Calculations on bismuth sesquioxide (Bi2O3) [I-43d, No. 220] with DD-RSH-CAM with spin-orbit coupling yield a calculated DD-RSH-CAM minimum direct gap minus fundamental gap of 0.00 eV.
Calculations on Cu2NiWS6 (copper nickel tungsten sulfide) [P21, No. 4] with r²SCAN+rVV10 yield a ρ_calc of 5.39 g cm⁻³, an energy relative to competing phases of 85 meV/atom, a cohesion energy of 4.45 eV per atom and a DOS at the Fermi level of 0.39 per eV per atom.
Calculations on V3Al [Cmcm] with r²SCAN+rVV10 yield a volume of 13.7 Å³ per atom.
Calculations on HfZr3C2 [Amm2] with r2SCAN meta-GGA yield a volume of 17.0 Å³ per atom.
Calculations on Sr3ScInSb4 (strontium scandium indium antimonide) [Pmn21, No. 31] with HSE06 hybrid DFT yield a volume of 34.8 Å³ per atom.
With r2SCAN meta-GGA, we obtain for cesium monosilicide (CsSi) [P-43n, No. 218] a calculated band gap Eg of 1.89 eV.
Calculations on Li2Nb3O3 [Cm] with r2SCAN meta-GGA yield a formation energy of -1.93 eV per atom.
With r2SCAN meta-GGA, we obtain for LaCuO3 [Pm-3m] a bulk modulus B of 194 GPa.